DFT results

Compound, Space group, Method, Remark, Photon energy at which the absorption coefficient reaches 1 μm⁻¹ [eV]
rhombohedral FeVO3, R32, "r2SCAN+U with independent particles and r2SCAN+U's gap, where absorption reaches 1 per μm", "by direct transitions alone, 0.22 eV above the indirect gap", 0.52
Ba2ZnTeO6, R-3m, "r2SCAN+rVV10 with independent particles and HSE06's gap, where absorption reaches 1 per μm", "by direct transitions alone, 0.68 eV above the indirect gap", 4.61